According to r2SCAN on HSE06 geometries, a carbon–magnesium defect pair (C_O–Mg_Al) in α-aluminum(III) oxide (charge -1, spin 1, about C1 symmetry, nucleus: Mg with 5 O at 1.93 to 2.17 Å and 1 C at 2.20 Å, part of the defect, 2.2 Å from the atom with the most spin) has a quadrupole coupling eQVzz/h of ²⁵Mg of 5.39 MHz and a net spin on the atom (in its Voronoi cell) of 0.054 electrons.

At the DFT-HSE06 level, Mg on Ti's site next to N on O's site in anatase TiO2 [I41/amd] (charge 0, spin 1/2, about Cs symmetry, nucleus: Mg with 5 O at 1.95 to 2.09 Å, part of the defect, 2.71 Å from the atom with the most spin) shows a quadrupole coupling eQVzz/h of ²⁵Mg of 10.5 MHz, a field-gradient asymmetry η of 0.38 and a net spin on the atom (in its Voronoi cell) of -0.001 electrons.

At the DFT-HSE06 level, a lithium–lithium defect pair (Li_Mg–Li_Mg) in MgO (magnesium monoxide) (charge 0, spin 1, about D2h symmetry, nucleus: Mg with 6 O at 2.07 to 2.12 Å, 2.12 Å from the atom with the most spin, mean of 4 alike) (remark: HSE06, which gave the structure, may spread the hole too far) shows a quadrupole coupling eQVzz/h of ²⁵Mg of 2.84 MHz, a field-gradient asymmetry η of 0.04, a net spin on the atom (in its Voronoi cell) of -0.006 electrons, a net s spin on the atom (in its PAW sphere) of -0.001 electrons, a net p spin on the atom (in its PAW sphere) of -0.001 electrons and a net d spin on the atom (in its PAW sphere) of -0.001 electrons.

At the DD-PBE0 on HSE06 geometries level, a magnesium–yttrium defect pair (Mg_Al–Y_Al) in AlN (aluminium nitride) (charge 0, spin 1/2, about Cs symmetry, nucleus: Mg with 4 N at 1.98 to 2.12 Å, part of the defect, 2.12 Å from the atom with the most spin) shows a quadrupole coupling eQVzz/h of ²⁵Mg of 15.4 MHz and a net spin on the atom (in its Voronoi cell) of 0.001 electrons.